Q: What does HSE06 give for Sr 3d5/2 core electrons in KSrPuF6 (P-31c)?
A: The core-electron binding energy (CEBE) measured from the VB top is 132.41 eV.

Q: What does HSE06 with spin–orbit coupling give for valence-band holes in zircon-type yttrium orthovanadate?
A: The Seebeck coefficient S at T = 900 K and doping concentration 1e+18 cm⁻³ is 866 μV/K, the Seebeck coefficient S at T = 900 K and doping concentration 1e+19 cm⁻³ is 668 μV/K, the Seebeck coefficient S at T = 900 K and doping concentration 1e+20 cm⁻³ is 470 μV/K and the Seebeck coefficient S at T = 900 K and doping concentration 1e+21 cm⁻³ is 275 μV/K.

Task: estimate the r²SCAN result for lutetium mononitride (LuN) (Fm-3m) (absolute temperature 300 K).
Answer: phonon frequency at which cumulative κ_lat reaches 50% of the total 118 1/cm and phonon frequency at which cumulative κ_lat reaches 90% of the total 200 1/cm

Q: What does r²SCAN and r²SCAN+rVV10 give for Ba2MgP2 (Cmc21)?
A: The low-frequency dielectric constant is 15.6.